DFT results

LaCrO4 [C2/c], on the lattice of LaMoO4 by DFT-PBEsol => net spin moment 0.17 Bohr magnetons per atom